Simulation summary

Ni₄₈Si₁₂CAs₄ (R-3m) (nonmagnetic calculation) was studied in r²SCAN, where its volume equals 10.6 Å³ per atom. Within r²SCAN, CsIrAs₂Se₆ (C2/m) is found to have a holes' distance to the next band at their edge of 0.41 eV. Within r²SCAN, RhTaO4 (I41md) is found to have a density of 8.58 g/cm³, an energy above competing phases of 12 meV/atom and a cohesive energy of 6.28 eV/atom. CrSn₂O₄(PO₄)₂ (P-1) was studied in HSE06, where its calculated least direct gap equals 3.61 eV and its calculated band gap with spin-orbit coupling equals 3.61 eV.